Simulation summary

A surface O atom (bonded to H and Si, and to Hf of the adsorbate; level with the adsorbate-free surface's top heavy atom) beside the adsorbed product of the step O-HfCl3* + tBuOH → O-HfCl2(OtBu)* + HCl (earlier: HfCl4 binds at O-H and loses Cl as HCl) on SiO2(101) (α-cristobalite, single SiOH: 4.9 nm⁻²) (at a coverage of 0.61/nm²) was studied in r2SCAN+rVV10 (remark: the product may have lower forms), where its bond length d(O-H) equals 0.97 Å, its bond length d(O-Si) equals 1.67 Å and its oxygen–hafnium bond distance to the adsorbate equals 2.37 Å.
Within r2SCAN+rVV10, an O atom (bonded to H and C, and to Al of the surface) of intact adsorbed EtOH on Al2O3(0001) (α phase, clean surface) (at a coverage of 0.73/nm²) is found to have a bond length d(O-H) of 0.97 Å, a bond length d(O-C) of 1.47 Å, an O(adsorbate)-Al(surface) bond distance of 1.90 Å and a vertical position with respect to the top non-H surface atom prior to adsorption of 2.1 Å.